Simulation summary

HSE06 hybrid DFT predicts that Ga4Nd3LaO12 (Pm) (remark: 4f levels left out) has a calculated energy gap of 5.54 eV.
DD-r²SCANH with spin-orbit coupling gives Al2Sr3O6 (R-3) a calculated energy gap of 6.65 eV. When Al2Sr3O6 (Pa-3) is measured, the band gap is 6.3 eV.
DD-r²SCANH with spin-orbit coupling predicts that BeAg2SiSe4 (I-4) has a calculated energy gap of 2.71 eV.
HSE06 hybrid DFT predicts that YGd3O6 (Ia-3) has a calculated energy gap of 5.28 eV.